Computed values

Task: estimate the DFT (r2SCAN) result for Zr5Hf3C4S2O2 (#6).
Answer: average DOS within approximately ±0.4 eV of the Fermi level 0.267 states/eV per atom and E_mix (ref. Zr4C2SO and Hf4C2SO, both R-3m) -1.696 meV atom⁻¹

Q: What does SevenNet-l3i5 (machine-learned potential) give for zinc on the aluminum site (Zn_Al) in Al2CS (#115) (1 of 16 replaced)?
A: The substitutional energy is 2.34 eV.

Task: estimate the DFT (LDA) result for Ga3AlAg4Se8 (#1) (remark: doubtful: it includes the strain energy of another functional's geometry).
Answer: E_mix (ref. AgAlSe2 and AgGaSe2, both Pna21) 0.693 meV atom⁻¹

Q: What does DFT-PBEsol give for a neutral Al-on-Sn antisite in La5Al2Sn (I4/mcm) (32-atom cell)?
A: The average DOS within approximately ±0.4 eV of the Fermi level is 1.197 states/eV per atom.

Q: What does DFT (r2SCAN) give for the (110) surface of MgHfZrPd (P4mm) (11.5 Å film)?
A: The surface energy γ is 1.65 J/m^2.

Q: What does DFT (r2SCAN) give for a (10-10)-oriented surface of PdCo5 (#164) (8.8 Å thick layer)?
A: The average DOS within approximately ±0.2 eV of the Fermi level is 0.821 states/eV per atom, the spin polarization around the Fermi energy is -65.18 % and the largest single-site spin moment (m_max) is 2.163 Bohr magnetons.

Task: estimate the DFT (LDA) result for bismuth on the silicon site (Bi_Si) (site 3 of 6) in ordered Sn0.3Ge0.1Si0.6 (#8) (1 of 18 replaced) (remark: doubtful: it includes the strain energy of another functional's geometry).
Answer: substitutional energy 0.57 eV

Q: What does DFT (r2SCAN) give for bismuth on the zirconium site (Bi_Zr) in Zr3MgN (#221) (1 of 24 replaced)?
A: The average DOS within approximately ±0.4 eV of the Fermi level is 0.589 states/eV per atom.

Task: estimate the r2SCAN+SOC result for a (001)-oriented surface of Au6RuHf2 (#12) (6.2 Å thick layer).
Answer: work function φ 4.79 eV

Task: estimate the DFT-PBEsol result for Al2Co3W (#123).
Answer: length of lattice vector a 2.738 Å, c-axis length 9.357 Å, ρ 9.818 g/cm³, average nearest-neighbor distance ⟨dNN⟩ 2.458 Å and closest atom–atom distance 2.424 Å

Q: What does PET-OMAD-S (machine-learned potential) give for Sc5Sb4Se (#87)?
A: The cell volume per atom is 23.5 A^3/atom.

Q: What does DFT (r2SCAN) give for Li substituting for Al in AlN (Fm-3m) (1 in 27)?
A: The substitutional energy is 4.29 eV.